Computed values

Q: What does PBEsol give for the (110) VTiSi4 surface (F222) (6.0 Å film)?
A: The surface energy is 2.62 J/m².

Q: What does HSE06 give for the (100) BaPdAlSi2 surface (I-4m2) (8.6 Å film) (remark: doubtful: it includes the strain energy of another functional's geometry)?
A: The surface energy is 0.92 J/m².

Task: estimate the MACE-MPA-0 (machine-learned potential) result for the (100) Sn2MnTe4 surface (C2/m) (13.5 Å film).
Answer: surface energy 0.24 J/m²

Q: What does LDA give for the (110) MnGa2O4 surface (C2/m) (8.6 Å film) (remark: not the ground state; doubtful: it includes the strain energy of another functional's geometry)?
A: The surface energy is 1.12 J/m².

Q: What does r2SCAN+rVV10 give for the (001) Sc6Rh5Ge surface (Immm) (6.8 Å film)?
A: The surface energy is 1.86 J/m².

Task: estimate the PET-OMat-S (machine-learned potential) result for the (11-20) surface of Ti2InN (P63/mmc) (6.1 Å film).
Answer: surface energy 1.78 J/m²

Q: What does HSE06 give for the (001) ZrCrB surface (P4/nmm) (20.1 Å film) (remark: doubtful: it includes the strain energy of another functional's geometry)?
A: The surface energy is 1.80 J/m².

Q: What does r2SCAN give for the (001) LaPd4Sn2 surface (P42/mnm) (8.5 Å film)?
A: The surface energy is 1.26 J/m².